First-principles data

diamond cubic Si (Fd-3m, No. 227), Y on a lattice site (Y_Si), net spin 0 μB at charge +1 and 1 μB at charge 0 / HISS (remark: such values missed their lab check) / relaxation energy (charge 0, from the geometry of charge +1) 0.17 eV
am-InGaZnO4, Zn atom (neighbours O at 1.97, 2.05 and 2.18 Å; H at 1.72 and 1.77 Å; nearest metal Zn at 2.69 Å; 1.7 Å from the defect) at an O vacancy holding two H (charge 0; as two H on metals; the missing O was bonded to 1 Ga and 3 Zn; nearest metals Zn at 1.7 Å, Zn at 1.9 Å, Zn at 2.5 Å, Ga at 3.1 Å and In at 3.4 Å) / r2SCAN ΔSCF (remark: not checked against measurements; a learned potential made the glass) / core-level Zn 2p binding-energy shift (relative to its element's mean in the defect-free film) 0.11 eV
initially bare Mo(100), after adsorbing 5.1 F per nm², reaction F(g) → F(surface), 0.79 nm² cell / RPBE//r2SCAN+rVV10 (remark: r2SCAN+rVV10 missed its lab check; r2SCAN+rVV10's magnetism here may be an artefact) / mean reaction energy (from zero up to this coverage) -4.98 eV
clean Co(0001), ordered monolayer of the thiol C2H6S (R-SH → RS* + ½ H2, R = ethyl), 3.81 molecules per nm², 1 per cell / rev-vdW-DF2 (remark: this kind of calculation missed its lab check) / monolayer thickness (from the uncoated surface's top atom to the molecules', not counting H) 3.4 Å
β-Si3N4, Si-on-N antisite defect complexed with a N vacancy defect (Si_N–Vac_N), charge -1, spin 1/2, on the N site with 3 Si at a mean 1.74 Å and the N site with 3 Si at a mean 1.74 Å, about C1 symmetry, nucleus: N with 3 Si at 1.71 to 1.76 Å, 1.76 Å from the atom with the most spin / HSE (remark: this charge is never the stable one) / net p spin on the atom (in its PAW sphere) 0.011 electrons
alpha-quartz SiO2 (P3221, No. 154), interstitial Mg atom (Mg_i) / r2SCAN with HSE06 band edges (remark: a lower state may be missing; such peaks were too low in GaN) / emission peak if radiative (hole capture at charge 0) 2.40 eV
free-standing HfO2 slab (parent phase: tetragonal P42/nmc, orientation: (100), cation layers: 8), indexed on a 3.6 × 3.6 × 5.2 Å cell, at -1.5% biaxial strain, bare / r2SCAN+rVV10 (remark: not checked against measurements; the film left that phase as it relaxed, and what it became depends on the search) / mean bond length in cation layer 1 (counted from the surface, mean of both faces) 2.094 Å / mean bond length in cation layer 2 (counted from the surface, mean of both faces) 2.121 Å / mean bond length in cation layer 3 (counted from the surface, mean of both faces) 2.106 Å / mean bond length in cation layer 4 (counted from the surface, mean of both faces) 2.114 Å
reaction Ru(acac)* → Ru(CH3C(O)CHC(CH2)O)* + H* on Ru(10-11), acac: acetylacetonate / rev-vdW-DF2 (remark: close to its periodic image, so may depend on the cell's size; the barrier may be too low, as DFT didn't follow the whole path) / C-H distance in the transition state (breaking bond) 1.50 Å / magnitude of the transition state's imaginary frequency (rigid slab) 861 cm-1 / net Bader charge on the adsorbate in the transition state -0.72 e / zero-point correction to the forward barrier -0.14 eV